DFT results

We ran r2SCAN on an O atom (bonded to 1 In and 3 Zn; 3.79 Å from the defect) at an O vacancy (charge +2; the missing O was bonded to 1 In, 1 Ga and 2 Zn; nearest metals Zn at 2.1 Å, Zn at 2.2 Å, Ga at 2.2 Å, In at 2.3 Å and Ga at 2.9 Å) in non-crystalline InGaZnO₄ formed by cooling at 3 kelvin per picosecond (remark: not checked against measurements; a learned potential made the glass; without the cell's charged background, about 0.2 eV higher per unit of positive charge; with the core hole its sign may differ) and found that its initial-state O 1s core-level binding energy shift relative to the O average in the defect-free film is 0.11 eV and its O 1s binding energy shift in the initial-state approximation, relative to the same atom without the defect is -0.01 eV.